DFT results

TiN(111), with a full layer of O in the places of the next N, and H on one O in three, F atom (bonded to Ti of the surface; accepting an H bond from O) of reacted NF3 (split into F2N (on Ti) and F (on Ti)), coverage 1.08 per nm² by RPBE ΔSCF on r²SCAN+rVV10 geometries (remark: its lab check passed, but had no case like this; an idealized termination; other products may be lower) → F 1s binding energy (referenced to the Fermi level, calibrated to one measured line) 684.45 eV
Si–N bond-breaking reaction between H3PO4 and Si(NHSiH3)2F-NHSiH3 (silicon nitride in the cluster approximation) under aqueous conditions, associative attack at 1 molar etchant, with 3 more water molecules included explicitly by ωB97M-V/C-PCM//B3LYP-D4 (remark: this method missed its lab check; the change with temperature is unreliable; ωB97M-V's Si-N barriers are far below those from measured etch rates) → log10 of the per-bond transition state theory rate in s⁻¹ at 80 °C in 1 M etchant 4.0, log10 of the per-bond transition state theory rate in s⁻¹ at 160 °C in 1 M etchant 3.5
PH3 on Si0.5Ge0.5(100)-(2×1):H, one H on every dimer atom, intact molecule, surface coverage 0.82 nm^-2 by r²SCAN+rVV10 (remark: not checked against measurements; one random arrangement of the alloy) → adsorption energy (negative if bound) -0.23 eV
monoclinic HfO2, boron in an interstitial position, charge +2, spin 1/2, about C1 symmetry, nucleus: Hf with 7 O at 2.01 to 2.32 Å, 4.5 Å from the atom with the most spin by DFT-HSE06 (remark: this charge is never the stable one) → N↑ − N↓ in the atom's Voronoi cell 0.010 electrons, PAW-sphere s spin population of the atom 0.001 electrons, PAW-sphere p spin population of the atom 0.001 electrons, d contribution to the site's PAW-sphere spin magnetisation 0.010 electrons
amorphous mixed oxide of indium, gallium and zinc in the atomic proportions 5:1:6, O atom (bonded to 2 In and 1 Zn at 1.96 to 2.12 Å), defect-free quenched configuration #3 by DFT-r2SCAN (remark: such values missed their lab check; a learned potential made the glass) → ¹⁷O NMR quadrupolar coupling parameter C_Q 5.42 MHz, quadrupole asymmetry parameter η 0.18
trigonal Te, substitutional hydrogen impurity, chemical potentials referenced to the elemental phases by rev-vdW-DF2 with HSE06 band edges (remark: an unsure finite-size correction; not checked against measurements) → defect formation enthalpy with the Fermi energy at midgap 1.16 eV, favoured charge state with the Fermi energy at the middle of the band gap -1 e
the reaction H2O* + Cl* → HCl* + OH* on Al/Ni-terminated NiAl(110) by rev-vdW-DF2 (remark: this method missed its lab check; a lower minimum lies just before the saddle) → activation barrier with respect to the separately adsorbed reactants 0.80 eV
monoclinic ZrO2 in No. 14, zirconium-vacancy-assisted migration of zirconium-site germanium, path: the lowest for long-range travel along one line, charge -4 by DFT-HSE06 (remark: a rival form or path lies close; not checked against measurements) → lowest principal component of the activation elastic dipole tensor, transition state minus the orientation average of the ground state (positive if the crystal expands) -14.2 eV, intermediate principal component of the activation elastic dipole, saddle point minus orientation-averaged ground state (positive if it expands the crystal) -8.3 eV, max. principal value of the migration dipole tensor, transition state minus orientational average of the ground state (> 0 for expansion) 10.1 eV
EtCOOH adsorbed on amorphous SiO2 with 2.1 OSiMe3 and 2.1 OH per nm², intact molecule, surface coverage 0.69 nm^-2 by ωB97M-V//r²SCAN+rVV10 (remark: not checked against measurements; distant slab atoms move, so it may depend on the cell's size; one small patch, and a learned potential made the glass; the surface is metastable, as it has a lower form; at best metastable, as a reacted form is lower in r2SCAN+rVV10) → adsorption energy (negative if bound) -0.79 eV
H3PO4-induced splitting of Si(NH2)3-NHBH2 (SiBN model cluster) at its Si–N bond under aqueous conditions, associative attack at 1 molar etchant, with 3 more water molecules included explicitly by ωB97M-V/SMD//B3LYP-D4 (remark: this method missed its lab check) → Eel(product complex) − Eel(separated reactants) -117.0 kJ mol⁻¹
gaseous SiFClBrI, name: bromochlorofluoroiodosilane by B2GP-PLYP-D3(BJ)//ωB97X-D3(BJ) (remark: not checked against measurements) → adiabatic EA 1.20 eV, anion vertical electron detachment energy (VEDE) 2.71 eV
Al in No. 225, O–vacancy complex, equilibrium vacancies, 1 bar H2O + 1 bar H2, compound formation excluded by r²SCAN+rVV10 on rescaled r²SCAN geometries (remark: not checked against measurements; beyond the dilute limit, so only a formal value) → base-10 logarithm of the solid solubility of oxygen at 100 °C in atoms per matrix atom 7.3, base-10 logarithm of the solid solubility of oxygen at 400 °C in atoms per matrix atom 3.5, base-10 logarithm of the solid solubility of oxygen at 800 °C in atoms per matrix atom 1.9